Calculated properties

OsSbTe [P21/c] by r2SCAN+SOC (remark: The undoped crystal's own electrons and holes change the coefficient by 10 μV/K or more up to 10¹⁹ per cm³ at 900 K, and the second set's often at heavier doping and lower temperature too. Those values hang on the gap, and on giving electrons and holes the same relaxation time. r2SCAN usually makes a gap too narrow. HSE06 gives these bands a gap of 1.34 eV) -> 600 K intrinsic carrier concentration 3.1e+16 per cm³, 900 K intrinsic carrier concentration 1.4e+18 per cm³
La3WN5 [I4/mcm] by r2SCAN+SOC (remark: The undoped crystal's own electrons and holes change the coefficient by 10 μV/K or more up to 10¹⁸ per cm³ at 900 K, and the second set's often at heavier doping and lower temperature too. Those values hang on the gap, and on giving electrons and holes the same relaxation time. r2SCAN usually makes a gap too narrow. HSE06 gives these bands a gap of 1.57 eV) -> 600 K intrinsic carrier concentration 1.6e+16 per cm³, 900 K intrinsic carrier concentration 8.7e+17 per cm³
sulvanite-type VCu$_{3}$Te$_{4}$ by r2SCAN+SOC (remark: The undoped crystal's own electrons and holes change the coefficient by 10 μV/K or more up to 10¹⁸ per cm³ at 600 K and up to 10¹⁹ at 900 K, and the second set's often at heavier doping and lower temperature too. Those values hang on the gap, and on giving electrons and holes the same relaxation time. r2SCAN usually makes a gap too narrow. HSE06 gives these bands a gap of 1.00 eV) -> 600 K intrinsic carrier concentration 4.7e+17 per cm³, 900 K intrinsic carrier concentration 8e+18 per cm³
orthorhombic CoPS [No. 61] by HSE06+SOC -> 900 K intrinsic carrier concentration 1.7e+15 per cm³
HgCdTe2 [P-4m2] by r2SCAN+SOC (remark: The undoped crystal's own electrons and holes change the coefficient by 10 μV/K or more up to 10¹⁸ per cm³ at 300 K, up to 10¹⁹ at 600 K and up to 10¹⁹ at 900 K, and the second set's often at heavier doping and lower temperature too. Those values, of which some even have their sign reversed, hang on the gap, and on giving electrons and holes the same relaxation time. r2SCAN usually makes a gap too narrow. HSE06 gives these bands a gap of 0.45 eV) -> 300 K intrinsic carrier concentration 1.5e+17 per cm³, 600 K intrinsic carrier concentration 1.2e+18 per cm³, 900 K intrinsic carrier concentration 3.6e+18 per cm³
Ag2SnTe2Se [Cmc21] by HSE06+SOC -> 300 K intrinsic carrier concentration 2.2e+15 per cm³, 600 K intrinsic carrier concentration 3.2e+17 per cm³, 900 K intrinsic carrier concentration 2.6e+18 per cm³
cubic BiAgCaSr [No. 216] by HSE06+SOC -> 300 K intrinsic carrier concentration 7.7e+18 per cm³, 600 K intrinsic carrier concentration 4.1e+19 per cm³, 900 K intrinsic carrier concentration 1.1e+20 per cm³
orthorhombic TiSe$_{5}$ [No. 63] by HSE06+SOC -> 300 K intrinsic carrier concentration 5.9e+17 per cm³, 600 K intrinsic carrier concentration 7e+18 per cm³, 900 K intrinsic carrier concentration 2.2e+19 per cm³
rhombohedral NbInO$_{3}$ [No. 148] by HSE06+SOC -> 900 K intrinsic carrier concentration 1.7e+16 per cm³
marcasite-type OsTe$_{2}$ by r2SCAN+SOC (remark: The undoped crystal's own electrons and holes change the coefficient by 10 μV/K or more up to 10¹⁹ per cm³ at 900 K, and the second set's often at heavier doping and lower temperature too. Those values hang on the gap, and on giving electrons and holes the same relaxation time. r2SCAN usually makes a gap too narrow. HSE06 gives these bands a gap of 1.07 eV) -> 600 K intrinsic carrier concentration 5.6e+16 per cm³, 900 K intrinsic carrier concentration 1.4e+18 per cm³
2H-InAs by HSE06+SOC -> 300 K intrinsic carrier concentration 8.5e+14 per cm³, 600 K intrinsic carrier concentration 1e+17 per cm³, 900 K intrinsic carrier concentration 7.1e+17 per cm³
SnP2S6 [R3] by r2SCAN+SOC -> 900 K intrinsic carrier concentration 2.1e+16 per cm³
trigonal Bi$_{2}$Ca$_{2}$Se$_{5}$ [No. 164] by HSE06+SOC -> 600 K intrinsic carrier concentration 2.2e+16 per cm³, 900 K intrinsic carrier concentration 4.9e+17 per cm³
grumiplucite (HgBi$_{2}$S$_{4}$) [No. 12] by HSE06+SOC -> 900 K intrinsic carrier concentration 1.9e+16 per cm³
monoclinic CuBSe$_{2}$ [No. 12] by r2SCAN+SOC (remark: The undoped crystal's own electrons and holes change the coefficient by 10 μV/K or more up to 10²¹ per cm³ at 300 K, up to 10²¹ at 600 K and up to 10²¹ at 900 K, and the second set's often at heavier doping and lower temperature too. Those values hang on the overlap, and on giving electrons and holes the same relaxation time. r2SCAN can close a real gap) -> 300 K intrinsic carrier concentration 5.8e+20 per cm³, 600 K intrinsic carrier concentration 6.5e+20 per cm³, 900 K intrinsic carrier concentration 7.7e+20 per cm³
tetragonal Sr$_{5}$Si$_{3}$ [No. 140] by HSE06+SOC -> 300 K intrinsic carrier concentration 1e+20 per cm³, 600 K intrinsic carrier concentration 1.7e+20 per cm³, 900 K intrinsic carrier concentration 2.7e+20 per cm³